Simulation summary

Q: What does r2SCAN meta-GGA give for single-layer AlGaSSe₂ with the α-In₂Se₃ structure, layer sequence Se–Al–S–Ga–Se from the bottom (E(AbCaB) − E(polar, fourfold metal below), AbCaB with sixfold metals and centred middle anion on its own relaxed lattice) (remark: not checked against measurements; the polar form is unstable)?
A: The energy relative to the polar phase is 363.27 meV per 5-atom cell.

Q: What does DFT-LDA give for an α-In2Se3-type monolayer of In2Se2Te (Se-In-Se-In-Te from the bottom) (the polar form is the one with its fourfold metal below, in the reversed form with its fourfold metal above, on the polar form's lattice) (remark: not checked against measurements; the gap closes away from the polar form, so it's sensitive to the k-mesh)?
A: The energy relative to the polar phase is 3.40 meV per 5-atom cell.

Q: What does DFT-LDA give for monolayer Al₂SSe₂ in the α-In₂Se₃ structure with atomic sequence Se–Al–S–Al–Se from bottom to top (in a form that is polar, but stacked as AbBaC, on its own relaxed lattice) (remark: not checked against measurements)?
A: The energy relative to the polar phase is 9.70 meV per 5-atom cell.

Task: estimate the DFT-LDA result for an α-In2Se3-type monolayer of Al2Te3 (in a form with sixfold metals and the middle anion off-centre, on its own relaxed lattice) (remark: not checked against measurements; the gap closes away from the polar form, so it's sensitive to the k-mesh).
Answer: energy relative to the polar phase -0.51 meV per 5-atom cell

Q: What does DFT-LDA give for single-layer AlInSeTe₂ with the α-In₂Se₃ structure, layer sequence Te–Al–Se–In–Te from the bottom (AbBaC-stacked polar form on the polar form's lattice, the polar form being the one with its fourfold metal below) (remark: not checked against measurements; the gap closes away from the polar form, so it's sensitive to the k-mesh)?
A: The energy relative to the polar phase is 14.10 meV per 5-atom cell.

Task: estimate the r2SCAN+rVV10 result for an α-In2Se3-type monolayer of Ga2S2Se (S-Ga-Se-Ga-S from the bottom) (in a form that is polar, but stacked as AbBaC, on the polar form's lattice) (remark: not checked against measurements).
Answer: energy relative to the polar phase 0.59 meV per 5-atom cell